First-principles data

formula	space group	case	functional	result
monoclinic Y2C3N6	No. 12	Mn substituting for Y, substituted fraction x = 1/6	AM05	total spin moment ms of the cell 4 μ_B; highest spin magnetic moment among all atomic sites 3.755 μ_B
BaPtCu	#187	Ga_Pt, 1 in 8	DFT (r2SCAN)	electronic density of states near the Fermi level (within about 0.4 eV) 0.429 states/eV per atom
V7Co	#229	Zr_V (next to 8 V), 1 in 28	DFT-PBEsol	electronic density of states near the Fermi level (within about 0.4 eV) 1.304 states/eV per atom
CdGa4Sb4Se	#8	S_Sb (site 2 of 4), 1 in 12	DFT (r2SCAN)	energy of substitution 0.20 eV